DFT results

[r2SCAN+D4] Rb₂CdZn₂O₄ (110) surface (space group C2/m, No. 12), d_slab = 6.5 Å: conduction band minimum below the vacuum level = 2.1 eV
[DFT-HSE06] Mg2Sc2MnS6 (space group C2/m), (110) surface, 10.4 Å film: conduction band minimum below the vacuum level = 3.5 eV
[r2SCAN+rVV10] plumboselite (Pb₃SeO₅) (space group Cmc2₁, No. 36), atomically thin sheet, layer count 2: conduction band minimum below the vacuum level = 2.3 eV
[DFT-PBEsol] SrCaZn₂Si₂ (112̄0) surface (space group P3̄m1, No. 164), d_slab = 4.2 Å: conduction band minimum below the vacuum level = 2.4 eV
[DFT-HSE06] CsSrBiBr₆ (112̄0) surface (space group P312, No. 149), d_slab = 15.3 Å: conduction band minimum below the vacuum level = 3.4 eV
[DFT (LDA)] As2O3, sheet: conduction band minimum below the vacuum level = 2.6 eV
[HSEsol] Mg₃SSe₂ (100) surface (space group Immm, No. 71), d_slab = 9.5 Å: conduction band minimum below the vacuum level = 3.6 eV
[DFT-PBEsol] Sc4GeO8 (space group C2/m), (100) surface, 10.1 Å film: conduction band minimum below the vacuum level = 4.5 eV
[DFT-PBEsol] In₃GaP₂Sb₂ (112̄0) surface (space group R3m, No. 160), d_slab = 10.8 Å: conduction band minimum below the vacuum level = 4.1 eV
[DFT-HSE06] half-Heusler TiIrAs (110) surface, d_slab = 4.2 Å: conduction band minimum below the vacuum level = 3.7 eV
[HISS+SOC] Cd₃S₂Te (100) surface (space group Imm2, No. 44), d_slab = 8.5 Å: conduction band minimum below the vacuum level = 3.7 eV
[LAK] AgBiF₄ (101) surface (space group P4/mmm, No. 123), d_slab = 13.0 Å: conduction band minimum below the vacuum level = 4.1 eV
[DFT-PBEsol] MgZn₂SSe₂ (100) surface (space group I4̄m2, No. 119), d_slab = 9.9 Å: conduction band minimum below the vacuum level = 3.8 eV
[DFT-r2SCAN] Sn₂Ge₃C (100) surface (space group Imm2, No. 44), d_slab = 9.7 Å: conduction band minimum below the vacuum level = 4.4 eV
[HSEsol] Ag2AlF5, (010) film, about 14 Å thick (on the ordered crystal's own axes): conduction band minimum below the vacuum level = 5.4 eV
[WC] BaRhTeO6 (space group P312), (11-20) surface, 10.5 Å film: conduction band minimum below the vacuum level = 4.9 eV
[DFT-r2SCAN] CuBiO₃, (001) slab, thickness ≈ 13 Å, indices referred to the ordered cell, Sb substituted for the outermost Bi: conduction band minimum below the vacuum level = 5.7 eV
[DFT-PBEsol] Ga₅PAs₄ (100) surface (space group Imm2, No. 44), d_slab = 7.9 Å: conduction band minimum below the vacuum level = 4.1 eV
[DFT-PBEsol] MgCd₃SeTe₃ (112̄0) surface (space group P3m1, No. 156), d_slab = 6.8 Å: conduction band minimum below the vacuum level = 3.7 eV
[DFT-PBEsol] AgInGeO₄ (100) surface (space group I4̄, No. 82), d_slab = 10.8 Å: conduction band minimum below the vacuum level = 6.2 eV
[DFT-HSE06] SrThBr6, sheet: conduction band minimum below the vacuum level = 3.6 eV
[DFT-HSE06] PbSn2Se2Te (space group P3m1), (11-20) surface, 6.5 Å film: conduction band minimum below the vacuum level = 3.9 eV
[DFT-PBEsol] α-cristobalite silicon(IV) oxide (001) surface (space group P4₁2₁2, No. 92), d_slab = 7.0 Å: conduction band minimum below the vacuum level = 4.5 eV; vs lab value: SiO2 (amorphous): electron affinity 0.9 eV (298 K)
[r2SCAN+rVV10+SOC] Ca₄N₂BrI (112̄0) surface (space group R3̄m, No. 166), d_slab = 5.6 Å: conduction band minimum below the vacuum level = 2.3 eV
[HSE12] dialuminum trisulfide (100) surface (space group C2/m, No. 12), d_slab = 7.4 Å: conduction band minimum below the vacuum level = 4.1 eV
[r2SCAN+rVV10] Y₂NiF₈ (110) surface (space group C2/m, No. 12), d_slab = 16.5 Å: conduction band minimum below the vacuum level = 2.2 eV
[GAM] Pb₅S₂SeTe₂ (010) surface (space group C2/m, No. 12), d_slab = 8.7 Å: conduction band minimum below the vacuum level = 3.4 eV
[PBEsol+D3] Cs₂MgI₄ (100) surface (space group I4/mmm, No. 139), d_slab = 5.8 Å: conduction band minimum below the vacuum level = 2.1 eV
[DFT-r2SCAN] ScBiO₃ (010) surface (space group P2₁/c, No. 14), d_slab = 11.1 Å: conduction band minimum below the vacuum level = 3.3 eV
[DFT-r2SCAN] Sn₃ZnO₄ (space group Amm2, No. 38), atomically thin sheet, layer count 1 (remark: doubtful): conduction band minimum below the vacuum level = 2.2 eV
[WC] Li₄CuNBr₂ (100) surface (space group Immm, No. 71), d_slab = 3.6 Å: conduction band minimum below the vacuum level = 2.4 eV
[N12] Sn₄PtS₁₀ (space group C2/m, No. 12), atomically thin sheet, layer count 2: conduction band minimum below the vacuum level = 4.7 eV